First-principles data

[r²SCAN+rVV10] LaY₃O₆ (112̄0) in #156, 5.6 Å film: ionization energy = 4.16 eV
[GGA-PBE] Ba2SnO4 in Pbam: formation energy = -2.26 eV/atom
[PET-OMat-S (machine-learned potential)] Y₂Sc₄AlN₇ in #44: formation energy = -1.69 eV/atom
[GGA-PBEsol] SnSi₇ in #160, Al atom occupying a Si lattice site (Al_{Si}) (site 7 of 7), 14.3% Al: lattice constant a = 3.920 Å, lattice constant c = 40.10 Å, mean distance from the doped site to its 4 nearest neighbours = 2.513 Å, change in volume per atom = 2.891 %
[WC] HfZr in #166: density of states within about 0.4 eV of the Fermi level = 1.512 states/eV per atom
[PET-OMat-S (machine-learned potential)] β-LiAl in Fd-3m, (110) surface, 8.9 Å film: surface energy = 0.72 J/m2
[LDA] AlIn₅Te₃Se₃, ultrathin sheet (remark: doubtful: it includes the strain energy of another functional's geometry): energy of mixing from In2TeSe and Al2TeSe as such sheets = -6.858 meV/atom
[GGA-PBEsol] CoNiGeSi (1 1 0) in #25, 6.7 Å film: density of states within about 0.2 eV of the Fermi level = 0.660 states/eV per atom